Computed values

- NiTaO₄(110) slab (space group I4₁md), 9.3-Å-thick slab: PBEsol surface energy σ 0.98 J/m²
- Mg₂YIn₃(100) slab (space group Cmmm), 9.0-Å-thick slab: MS0 (remark: doubtful: it includes the strain energy of another functional's geometry) surface energy σ 0.88 J/m²
- Pd₃Au(100) slab (space group I4/mmm), 5.9-Å-thick slab: MACE-MPA-0 (machine-learned potential) surface energy σ 1.42 J/m²
- YRu2 (space group P63/mmc), (10-10) surface, 13.5 Å film: PET-OMat-S (machine-learned potential) surface energy σ 1.64 J/m²